Calculated properties

compound & system & functional & remark & Hirshfeld charge of the In atom (as an adatom) [e] \\
\hline
clean Si(001)-2×1, with its top layer of Sb & reaction In (adatom) + Sb (top layer) → In (top layer) + Sb (adatom) (incorporation of an adatom), slab area 2.36 nm² per cell & r²SCAN+rVV10 & includes a rearrangement of the surface & 0.19 \\